| formula | space group | system | method | remark | E$_{surf}$ [J m⁻²] |
|---|---|---|---|---|---|
| Y$_{3}$ScIr$_{4}$ intermetallic | P4/mmm, no. 123 | (110)-oriented surface, film thickness 11.6 Å | PBEsol | - | 1.72 |
| SrMgNiGa intermetallic | R3m, no. 160 | (11$\bar{2}$0)-oriented surface, film thickness 8.5 Å | r²SCAN | - | 0.90 |
| Gd2S3-type Sc2O3 | Pnma | (100) surface, 8.4 Å film | HSE06 | - | 0.66 |
| Cu3SbTe4 | I-42m | (100) surface, 15.1 Å film | SOGGA | doubtful: it includes the strain energy of another functional's geometry | 0.55 |
| HfNb$_{2}$MoC$_{4}$ (hafnium niobium molybdenum carbide) | C2/m, no. 12 | (010)-oriented surface, film thickness 4.7 Å | PBEsol | - | 3.37 |
| La$_{2}$Au intermetallic | Pnma, no. 62 | (001)-oriented surface, film thickness 4.7 Å | PET-OMAD-S (machine-learned potential) | - | 0.76 |
| Ru$_{4}$Pt$_{3}$ intermetallic | I4/mmm, no. 139 | (110)-oriented surface, film thickness 7.6 Å | HSE06 | doubtful: it includes the strain energy of another functional's geometry | 2.94 |
| Mo$_{4}$Rh$_{5}$Zn intermetallic | P4/mmm, no. 123 | (110)-oriented surface, film thickness 5.8 Å | r²SCAN | - | 2.88 |
| Cr$_{2}$CoB$_{2}$ (chromium cobalt boride) | P4/mbm, no. 127 | (101)-oriented surface, film thickness 9.1 Å | BEEF-vdW | doubtful: it includes the strain energy of another functional's geometry | 3.55 |
| Rh3Pt7 | C2/m | (100) surface, 13.7 Å film | r2SCAN+SOC | doubtful: it includes the strain energy of another functional's geometry | 2.25 |
| RhSn4 | I41/acd | (001) surface, 5.8 Å film | PBEsol | - | 0.58 |
| AlNbCN (11$\bar{2}$0) | P3m1, no. 156 | film thickness 9.7 Å | r2SCAN+SOC | doubtful: it includes the strain energy of another functional's geometry | 1.57 |
| SnSe | I4/mmm | (110) surface, 9.1 Å film | PBEsol | - | 0.26 |
| CdHg2Te3 | F222 | (110) surface, 6.0 Å film | LDA | doubtful: it includes the strain energy of another functional's geometry | 0.14 |
| IrSb | P63/mmc | (11-20) surface, 12.0 Å film | r²SCAN | - | 1.11 |
| Sc$_{5}$Cu$_{4}$Al intermetallic | P4/mmm, no. 123 | (101)-oriented surface, film thickness 12.6 Å | BEEF-vdW | doubtful: it includes the strain energy of another functional's geometry | 1.60 |
| Pd$_{3}$AuSb$_{8}$ (palladium gold antimonide) | R$\bar{3}$, no. 148 | (0001)-oriented surface, film thickness 11.3 Å | r²SCAN | - | 0.90 |
| Nb2Rh | I4/mcm | (100) surface, 6.2 Å film | HSE06 | doubtful: it includes the strain energy of another functional's geometry | 2.60 |
| HgTl intermetallic | Pm$\bar{3}$m, no. 221 | (110)-oriented surface, film thickness 5.3 Å | SG4 | - | 0.34 |
| Ni7In3 | C2/m | (010) surface, 3.8 Å film | PBEsol | - | 1.66 |
| In3Al2P4As | Imm2 | (100) surface, 8.1 Å film | HSE06 | - | 0.74 |
| CoNi$_{2}$Zn intermetallic | I4/mmm, no. 139 | (100)-oriented surface, film thickness 7.1 Å | HSE06 | doubtful: it includes the strain energy of another functional's geometry | 1.50 |
| TaRhCuGa intermetallic | F$\bar{4}$3m, no. 216 | (110)-oriented surface, film thickness 8.6 Å | SevenNet-l3i5+D3(BJ) (machine-learned potential) | - | 1.96 |
| IrCo$_{4}$Pt intermetallic | P$\bar{3}$m1, no. 164 | (10$\bar{1}$0)-oriented surface, film thickness 9.0 Å | PET-OMat-S (machine-learned potential) | - | 2.24 |
| InAl$_{2}$N$_{3}$ (indium aluminum nitride) | Cc, no. 9 | (010)-oriented surface, film thickness 14.6 Å | LDA | doubtful: it includes the strain energy of another functional's geometry | 2.15 |
| Mg3HfNi4 | P4/mmm | (110) surface, 4.3 Å film | PBEsol | - | 1.36 |
| ordered Mg$_{0.5}$Zn$_{0.5}$Se (110) | I$\bar{4}$2d, no. 122 | film thickness 8.2 Å | PET-OMat-S (machine-learned potential) | - | 0.36 |
| ordered ZnS$_{0.6}$Se$_{0.4}$ (100) | Imm2, no. 44 | film thickness 7.7 Å | PBEsol | - | 0.47 |
| Co$_{4}$Ni intermetallic | I4/m, no. 87 | (110)-oriented surface, film thickness 7.7 Å | vdW-DF-C09 | doubtful: it includes the strain energy of another functional's geometry | 3.67 |
| MgAuAg$_{3}$ intermetallic | Cmcm, no. 63 | (110)-oriented surface, film thickness 7.9 Å | r²SCAN | - | 1.15 |
| CaNiGa$_{4}$ intermetallic | Pmma, no. 51 | (001)-oriented surface, film thickness 13.6 Å | HSE06 | doubtful: it includes the strain energy of another functional's geometry | 0.71 |
| BaSrCa$_{2}$Sb$_{2}$O (100) | I4mm, no. 107 | film thickness 12.0 Å | r2SCAN+rVV10 | - | 1.08 |